compound & symmetry & functional & remark & calculated absorption threshold measured from the band-gap energy [eV] & direct absorption onset at α = 10 μm⁻¹ [eV] & direct contribution to the absorption coefficient at 589 nm [per μm] & ideal PCE at 0.5 μm absorber thickness (direct transitions only) [%] \\
\hline
Br$_3$InMn & Pnma, no. 62 & r2SCAN+U+rVV10 shifted to the HSE06 gap & - & 0.41 & 3.72 & 0.00 & 5.1 \\
EuBS3O12 & C2/c & r2SCAN shifted to the HSE06 gap & - & 0.00 & 2.78 & 0.00 & 8.0 \\
MgRuF6 & P-31c & r2SCAN shifted to the HSE06 gap & - & 0.08 & 4.11 & 0.00 & 4.7 \\
Ca$_6$Te$_5$ & C2/m, no. 12 & r2SCAN+rVV10 shifted to the HSE06 gap & - & 0.25 & 1.39 & 14 & 21.2 \\
Li$_4$Sm$_3$TbTe$_8$ & R$\bar{3}$m, no. 166 & r2SCAN+rVV10 shifted to the HSE06 gap & 4f levels left out & 1.25 & 2.69 & 0.034 & 5.4 \\
Na$_8$CmSi$_6$O$_{18}$ & R$\bar{3}$m, no. 166 & r2SCAN shifted to the HSE06 gap & - & 0.58 & 2.08 & 14 & 15.9 \\
Ba$_3$N$_2$NiO & P4/mmm, no. 123 & r2SCAN shifted to the HSE06 gap & - & 0.18 & 2.34 & 0.86 & 20.0 \\
olivine-type Mn$_2$S$_4$Si & Pnma, no. 62 & r2SCAN shifted to the HSE06 gap & - & 0.57 & 3.57 & 0.00 & 3.4 \\
CoO$_4$Zn$_3$ & Pmn2$_1$, no. 31 & r2SCAN+U shifted to the HSE06 gap & - & 0.21 & 3.62 & 0.00 & 13.9 \\
NpO$_6$Rb$_2$Tl & I4/mmm, no. 139 & r2SCAN shifted to the HSE06 gap+SOC & - & 0.48 & 4.02 & 0.00 & 4.8 \\
PoSSe & P2$_1$/m, no. 11 & r2SCAN+rVV10 shifted to the HSE06 gap & - & 0.48 & 1.89 & 17 & 20.8 \\
CsKS$_2$SeTi & C2/m, no. 12 & r2SCAN+rVV10 shifted to the HSE06 gap & - & 0.20 & 3.34 & 0.00 & 12.1 \\
InSbI4 & C2/m & r2SCAN+rVV10 shifted to the HSE06 gap & - & 0.32 & 2.72 & 5.3 & 22.8 \\
BaGeK$_2$Se$_4$ & I$\bar{4}$2m, no. 121 & r2SCAN+rVV10 shifted to the HSE06 gap & - & 0.47 & 3.50 & 0.00 & 2.8 \\
CdCsPbRb & P2$_1$/m, no. 11 & r2SCAN shifted to the HSE06 gap+SOC & - & 0.27 & 1.33 & 61 & 12.4 \\
Bi$_2$Cs$_2$S$_6$Sn & C2/m, no. 12 & r2SCAN+rVV10 shifted to the HSE06 gap & - & 0.30 & 3.19 & 0.00 & 12.7 \\